Crystal & System & Functional & Remark & Result \\
\hline
slab model of the orthorhombic Pca21 ZrO₂ (100) surface (free-standing, 6 cation layers) & polar axis c, 1×2 cell, bare, doped with 1 Be for Zr and 1 O vacancy per 51 Å² cell, dopants in the second cation layer & PBEsol on r²SCAN+rVV10 geometries & not checked against measurements & solution energy per beryllium atom from wurtzite BeO, releasing monoclinic ZrO₂ 1.253 eV per Be; change in vacuum-level offset upon doping (face nearer the dopants minus far face) 0.21 eV \\
freestanding (110)-oriented rutile TiO₂ (P42/mnm) film 6 cation layers thick & 2×1 cell, bare, doped with 1 Be for Ti and 1 O vacancy per 38 Å² cell, dopants in the outermost cation layer & r²SCAN on r²SCAN+rVV10 geometries & not checked against measurements & solution energy (taking up wurtzite BeO and giving off rutile TiO2) 1.290 eV per Be; change in vacuum-level offset upon doping (face nearer the dopants minus far face) 0.10 eV \\